Formula	Symmetry	Theory	Theoretical band gap [eV]	experiment
orthorhombic CaCl2	Pnnm	r2SCAN meta-GGA	6.02	band gap = 10.5 eV (single crystal, XPS and quantum yield)